formula	space group	method	result	measured
Pd₅B₂(100)	C2/c	RPBE	RPBE ΔE_ads(*O) -0.31 eV; adsorption energy of CO calculated with the RPBE functional -1.06 eV; O adsorption energy minus CO adsorption energy (RPBE) 0.75 eV	-
L10 CoNi(201)	P4/mmm	DFT-r2SCAN	electron work function 4.65 eV	-
Zr₃SbO₈	P1	DFT-r2SCAN	calculated minimum vertical gap between the valence and conduction bands 3.57 eV	-
Cu2HgSnTe4	Pnma	DFT-PBEsol	magnetic moment 0.00 μB/atom	-
CsAgHfSe2S	Pnma	r2SCAN+rVV10	elastic shear modulus 22 GPa; elastic modulus (E) 56 GPa	-
NbSbO₄	C2/c	DFT-HSE06	calculated minimum vertical gap between the valence and conduction bands 3.33 eV	NbSbO4 (Pna21): band gap = 3.1 eV (powder)
Ti2TaIn2C2	R-3m	DFT-PBEsol	calculated band-gap energy 0.00 eV	-
Mg₆Cd₆PbSn₁₁P₂₄	C2	HSEsol	calculated band-gap energy 1.59 eV	-
CsAs₂S₃	Imm2	r2SCAN+rVV10	calculated band-gap energy 1.97 eV	-
Ti₂OsO₆	P4₂/mnm	DFT-r2SCAN	highest magnetic moment on any atom 0.92 μB; Js 0.00 T; energy by which FM order is favored over the best competing order -31 meV per magnetic atom	-
TaOI₃(100)	P2₁/m	r2SCAN+rVV10	surface energy 0.12 J/m^2	-
TiMo₃C₄(101̄2)	P3̄m1	DFT-r2SCAN	surface energy 2.23 J/m^2	-
LaRu	Cmcm	DFT-r2SCAN	magnetic moment 0.00 μB/atom	-
Hf₅Tl₂B₈	P6̄m2	DFT-r2SCAN	cell volume per atom 12.8 A^3/atom	-
HgCdZn₂Ti₉N₈	P3m1	DFT-r2SCAN	magnetic moment 0.00 μB/atom	-
Mn12Ge11O33(CO3)	P1	DFT-HSE06	cell volume per atom 12.0 A^3/atom	-